| compound | system | method | remark | E_c,int from the path's maximum slope, forward direction [MV/cm] | E_c,int from the path's maximum slope, backward direction [MV/cm] |
|---|---|---|---|---|---|
| cation–anion codoped Pca2₁ ZrO2 (V on 12.5% of cation sites, N on 6.25% of anion sites) | zero stress, one Zr28V4O60N4 SQS supercell, coherent switching path through the t-phase | PBEsol | the same calculation in r2SCAN+rVV10 missed its lab check; the polar phase is strongly distorted; a more distorted form of the stress-free polar phase is lower; real films switch at far lower fields | 19.4 | 13.7 |
| strontium-doped HfO2 in the polar Pca2_1 phase, Sr on 6.25% of cation sites with compensating V_O on 3.12% of O sites | film orientation (111), biaxial strain 0%, one Hf30Sr2O62 SQS, switching path: uniform, via tetragonal | r2SCAN | the same calculation in r2SCAN+rVV10 missed its lab check; the tetragonal structure is distorted; real films switch at far lower fields | 15.8 | 9.0 |
| ZrO2:(Sr,Nb) in the polar Pca2₁ phase, on 6.25% and 12.5% of cation sites respectively | all stresses relaxed to zero, one SQS model Zr26Nb4Sr2O64, homogeneous (not domain-wall) switching with polar and spacer layers swapped | LDA | the same calculation in r2SCAN+rVV10 missed its lab check; real films switch at far lower fields | 5.8 | 7.6 |
| polar orthorhombic (Pca21) HfO2 with N on 1.56% of the anion sites and H on 1.56% of the anion sites | polar–spacer layer exchange pathway, uniform ferroelectric switching in a Hf32O62NH supercell at zero stress | PBEsol | the same calculation in r2SCAN+rVV10 missed its lab check; another path to the same state is lower; real films switch at far lower fields | 17.6 | 15.2 |